Within LDA, Sc2In in #194 (remark: doubtful) is found to have a density of states within about 0.4 eV of the Fermi level of 1.156 states/eV per atom.

Within AM05, a neutral Co vacancy (site 1 of 2) in TiMoCo6 in P-6m2 (24-atom cell) is found to have a density of states within about 0.4 eV of the Fermi level of 1.254 states/eV per atom.

Within r²SCAN, Ta_Zr in ZrTiN2 in #187 (dopant: Ta, 25%) is found to have a density of states within about 0.4 eV of the Fermi level of 0.354 states/eV per atom.

Within LDA, Te substituting for Sb in rhombohedral Sb in R-3m (1 in 32) (remark: doubtful) is found to have a density of states within about 0.4 eV of the Fermi level of 0.283 states/eV per atom.